| compound | space group | system | functional | remark | result |
|---|---|---|---|---|---|
| NbGe$_7$C$_8$ | P3m1, no. 156 | - | OFR2 | doubtful: the average over energy may be far from the value at the Fermi level itself, and can even change the other way | density of states within about 0.4 eV of the Fermi energy 0.125 states/eV per atom |
| H$_4$FeO$_2$Br$_2$ | C2/m, no. 12 | ↑↑↓↓ spin order | WC | - | density of states within about 0.4 eV of the Fermi energy 0.308 states/eV per atom; maximum site-projected spin moment 3.237 Bohr magnetons; energy relative to the FM-initialized state -0.058 meV per Fe atom |
| ZrTi$_6$Sn$_4$ | R-3m, no. 166 | biaxially strained by +2% in the (0001) plane | MS1 | - | density of states within about 0.4 eV of the Fermi energy 1.016 states/eV per atom |
| SnSi$_5$CGe$_5$ | P3m1, no. 156 | - | r2SCAN meta-GGA | - | density of states within about 0.4 eV of the Fermi energy 0.100 states/eV per atom |
| Sc$_6$NiPt$_3$Cu$_6$ | P-6, no. 174 | - | DFT (PBEsol) | - | density of states within about 0.4 eV of the Fermi energy 0.698 states/eV per atom |
| UOsGa$_5$ | P4/mmm, no. 123 | ε$_{biax}$ = +3% in the (100) plane, all other strains zero | DFT (PBEsol) | - | density of states within about 0.4 eV of the Fermi energy 0.859 states/eV per atom; maximum site-projected spin moment 1.812 Bohr magnetons; E(ε) − E(0) 27.41 meV/atom; avg. in-plane stress (+ = tension) 7.622 GPa |
| Nb3Mo13 | Amm2 | -1.6% biaxial strain in the (001) plane | r2SCAN meta-GGA | - | density of states within about 0.4 eV of the Fermi energy 0.517 states/eV per atom; E(ε) − E(0) 10.08 meV/atom; avg. in-plane stress (+ = tension) -6.816 GPa |
| Ca$_2$NbO$_3$ | C2/m, no. 12 | - | DFT (PBEsol) | doubtful: it relaxed to a cell whose proportions differ from the given one's by over 8% | density of states within about 0.4 eV of the Fermi energy 0.407 states/eV per atom |
| La3VSb5 | P63/mcm | - | EV93 | doubtful | density of states within about 0.4 eV of the Fermi energy 0.567 states/eV per atom |
| MgCu$_2$SiS$_2$TeSe | Cc, no. 9 | - | DFT (PBEsol) | - | density of states within about 0.4 eV of the Fermi energy 0.382 states/eV per atom |
| AgGe$_2$Te$_3$ | C2/c, no. 15 | - | DFT (PBEsol) | - | density of states within about 0.4 eV of the Fermi energy 0.426 states/eV per atom |
| ZrCu$_2$Ni$_2$In | P-4m2, no. 115 | lattice parameters set to YCu$_2$Ni$_2$In values | r2SCAN meta-GGA | doubtful: the average over energy may be far from the value at the Fermi level itself, and can even change the other way | density of states within about 0.4 eV of the Fermi energy 0.647 states/eV per atom |